Calculated properties

Y8C3OSe3 (R-3m) / r2SCAN / abs. cross section per particle volume (small sphere in water, 400–700 nm): 15 μm²/μm³ / abs. cross section per particle volume (small sphere in water, 700–1350 nm): 12 μm²/μm³